Calculated properties

When CsKLi2Te2 (space group P4mm) is calculated with r2SCAN, the volume per atom is 33.7 Å3/atom.
When NaLiZnSnSe$_4$ (space group Pc) is calculated with PET-OMat-S (machine-learned potential), the bulk modulus B$_0$ is 29 GPa.
We ran optB88-vdW on Sc$_4$BiSb$_3$Te$_4$ (space group I4mm) and found that its D(E) averaged from about 0.4 eV below to about 0.4 eV above E$_F$ is 0.525 states/eV per atom.
When HfMnAuRh (space group F$\bar{4}$3m) is calculated with PET-OMat-S (machine-learned potential) (remark: without LO-TO splitting), the highest-frequency Γ mode without LO–TO splitting is 166 1/cm.
When CdZnS2 (space group R3m) is calculated with PBEsol, the length of lattice vector a is 3.936 angstrom, the c lattice constant is 39.10 angstrom, the ρ$_{calc}$ is 4.595 g/cm3, the nearest-neighbor distance averaged over all atoms is 2.386 angstrom, the shortest center-to-vertex distance in the S coordination polyhedron is 2.310 angstrom and the distance from sulfur to the furthest atom in its first coordination sphere is 2.509 angstrom.
When AgAlSe$_2$O$_8$ (space group C2/m) is calculated with SevenNet-0 (machine-learned potential), the formation energy from the elements is -1.07 eV per atom.
When Ag$_2$HgBr$_2$I$_2$ (space group P1) is calculated with AM05, the electron band mass is 0.26 m0.
We ran PET-OMat-S (machine-learned potential) on Ca2Mn2Rh2As3P (space group C2) and found that its shear modulus (VRH average) is 45.84 GPa, its Hill-averaged Young's modulus is 114.4 GPa, its ω$_{max}$(Γ) of the simulation cell is 375.5 1/cm, its energy relative to the composition-weighted average of CaMnRhP$_2$ and CaMnRhAs$_2$ in their I$\bar{4}$m2 forms is 3.429 meV atom⁻¹, its VRH Poisson's ratio is 0.248 and its v$_L$ (polycrystal) is 4.663 km s⁻¹.
When SrCaNi$_2$Ag$_2$Si$_4$ (space group C222) is calculated with MACE-MPA-0 (machine-learned potential), the formation energy from the elements is -0.35 eV per atom.
When Sn$_2$SSe (space group Pmn2$_1$) is calculated with rVV10, the volume per atom is 27.5 Å3/atom.
We ran BEEF-vdW on GaBNAs (space group Pmc2$_1$) and found that its formation energy from the elements is -0.09 eV per atom.
When InAg2Sb (space group R-3m) is calculated with PET-OMat-S (machine-learned potential) (remark: doubtful: it relaxed to a cell whose proportions differ from the given one's by over 8%), the elastic stiffness c11 is 70.46 GPa, the elastic stiffness c12 is 56.73 GPa, the elastic stiffness c13 is 52.14 GPa, the elastic stiffness c33 is 69.09 GPa and the elastic stiffness c44 is -0.88 GPa.